Compound; Functional; Result
gas-phase oxidative addition Rh(EtCp) + H2S → RhH(EtCp)(SH); ωB97X-D3(BJ); "transition-state entropy at 298 K and 1 bar relative to the separated reactants, triplet path, step 1 of 2 -149.0 J/(mol K); zero-point contribution to the transition-state enthalpy relative to the separated reactants, triplet path, step 1 of 2 4.1 kJ mol⁻¹"
HfF4 + BBr3 → HfBrF3 + BBr2F (gas-phase ligand exchange); ωB97X-D3(BJ); "ΔS‡ at 298 K and 1 bar, singlet, vs. separated reactants -151.4 J/(mol K); ZPE contribution to the activation enthalpy ΔH‡ relative to separated reactants, singlet path 0.7 kJ mol⁻¹"